Computed values

* oxygen-vacancy–sulfur complex near the interface of an amorphous HfO2 film on amorphous In2O3, in the amorphous HfO2, 1.0 Å away from interface 1: HSE06 hybrid DFT (remark: one site in one model; shallow levels aren't counted) stable charge state at the VBM of amorphous In2O3 4 e, stable charge state at the CBM of amorphous In2O3 0.00 e